Calculated properties

Ba2In4SnZn3 [P-4m2, #115] by rev-vdW-DF2 -> density of states within about 0.4 eV of the Fermi level 0.388 states/eV per atom
ordered Hf1.5Ti0.5CN [P4/mmm, #123], neutral N antisite on the C site (N(C)) (next to 6 Hf), 32-atom simulation cell by TM -> density of states within about 0.4 eV of the Fermi level 0.302 states/eV per atom